DFT results

1. Si (silicon) in Fd3̄m, no. 227, [211] tensile deformation with full transverse and shear relaxation: r²SCAN strain energy (at 15% tensile strain) 206.9 meV/atom, strain energy (at 17.5% tensile strain) 269.2 meV/atom, strain energy (at 20% tensile strain) 334.2 meV/atom, strain energy (at 22.5% tensile strain) 399.3 meV/atom, strain energy (at 25% tensile strain) 462.0 meV/atom